Task: estimate the r2SCAN + Landauer transport result for S at the Σ9 symmetric tilt GB in bcc Mo with boundary plane (114) and tilt axis [1-10] (interstitial, 4.75 solute atoms per nm²) (remark: this method missed its lab check on pure metals' clean boundaries; the solute changed the boundary's structure; may not be converged).
Answer: added area-specific resistance vs. the undoped boundary 0.31 fΩ m², ASR (area-specific resistance) 1.20 fΩ m², ⟨R⟩, average electron reflection probability 59.6 % and G/A (Landauer) 0.4965 ×10¹⁵ S/m²

Task: estimate the r2SCAN+rVV10 result for N2O precursor or reactant on a fluorinated hexagonal wurtzite ZnO(10-10) surface with 11.9 fluorine atoms per nm² (coverage 0.75 per nm², intact) (remark: the surface is metastable, as it has a lower form).
Answer: shortest nonbonded distance from O of the adsorbed species to Zn of the substrate surface 2.66 angstrom, largest change in nitrogen-oxygen bond length on adsorption 0.009 angstrom and largest Δd(N-N) on adsorption -0.006 angstrom

Task: estimate the rev-vdW-DF2//r2SCAN+rVV10 result for the reaction AlCl3* + pyridine(g) → AlCl3(py)* (py = pyridine) at a top Al atom (originally bonded to 3 O) on amorphous Al2O3 at zero adsorbate coverage (1.11 nm² cell) (remark: not checked against measurements; a state may be metastable; one patch of a glass that a learned potential made).
Answer: reaction energy for uptake of the ligand -1.14 eV

Q: What does a collision-limit estimate on ωB97M-V//PBE0-D3(BJ) give for the gas-phase reaction PMe2(tBu) → PMe2 + tBu (remark: not checked against measurements)?
A: The upper limit of log10 k∞ (k∞ in s⁻¹) at 200 °C is -10.3, the upper limit of log10 k∞ (k∞ in s⁻¹) at 300 °C is -5.0 and the upper limit of log10 k∞ (k∞ in s⁻¹) at 400 °C is -1.3.

Task: estimate the r2SCAN+rVV10 result for the perovskite polymorph of CaTiO3 ((001) film clamped to the lattice of SrMoO3, space group Pmn21) (remark: not checked against measurements).
Answer: relative contribution of O orbitals to the VB edge 0.96, titanium character of the conduction-band-edge states 0.89 and oxygen character of the conduction-band-edge states 0.10

Q: What does r2SCAN+rVV10 give for Pca2₁ Hf0.5Zr0.5O2 with 6.25% Ce on the cation sites ((111) film at -2% biaxial strain, one quasi-random Hf15Zr15Ce2O64 cell, lowest unconstrained path found for polarization reversal in 32 formula units) (remark: not checked against measurements)?
A: The ΔE_sw (switching barrier) is 26.9 meV per formula unit.

Q: What does DFT (PBEsol) give for a vacancy on the Ti sublattice at the Si-terminated (100) surface of FeB-type TiSi (ideal cut, lowest-energy termination) (remark: the same calculation in r2SCAN missed its lab check on pure metals' adatoms; its lowest form is Si vacancy plus Ti vacancy plus Si adatom; a lower path may exist; a lower form of the defect may exist; uses lower magnetic states in which it wasn't relaxed; this ideal face wouldn't be stable in equilibrium)?
A: The transition-state energy above the lowest-lying metastable state on the migration path across [010] is 3.62 eV and the transition-state energy relative to the unreconstructed defect for migration perpendicular to [010] is 3.21 eV.

Q: What does r2SCAN+rVV10 give for PhSH adsorbed on amorphous SiO2 with 2.1 OSiMe3 and 2.1 OH per nm² (coverage 0.69 per nm², intact) (remark: one small patch, and a learned potential made the glass)?
A: The surface deformation energy is 0.11 eV, the molecular deformation energy on adsorption is 0.01 eV, the ΔE_int of the deformed adsorbate and slab is -0.74 eV and the change in nonlocal dispersion energy on adsorption is -0.36 eV.